Simulation summary

Within r2SCAN+SOC, Ba3Sr3SSe3Te2 (space group Cm, #8) is found to have a mixing enthalpy with respect to C2/m Ba6SSe3Te2 and C2/m Sr6SSe3Te2 of 5.973 meV per atom.
Ba5SrSSe3Te2 (space group Cm, #8) was studied in HSE (remark: doubtful: it includes the strain energy of another functional's geometry), where its mixing enthalpy with respect to C2/m Ba6SSe3Te2 and C2/m Sr6SSe3Te2 equals 3.003 meV per atom.
Within vdW-DF-C09, BaSr5SSe3Te2 (space group Cm, #8) (remark: doubtful: it includes the strain energy of another functional's geometry) is found to have a mixing enthalpy with respect to C2/m Ba6SSe3Te2 and C2/m Sr6SSe3Te2 of 0.059 meV per atom.